- InGaZnO4 in a low-density amorphous state at 4.75 g/cm³, In atom (bonded to 5 O; 3.92 Å from the defect) at an O vacancy (charge 0; the missing O was bonded to 2 In, 1 Ga and 1 Zn; nearest metals Zn at 1.8 Å, Ga at 1.9 Å, In at 2.6 Å, In at 2.6 Å and Ga at 3.3 Å): LAK on r²SCAN geometries (remark: such values missed their lab check, which had only other elements; a learned potential made the glass; the sign means little, as η is near 1) quadrupole coupling C_Q of ¹¹⁵In -230 MHz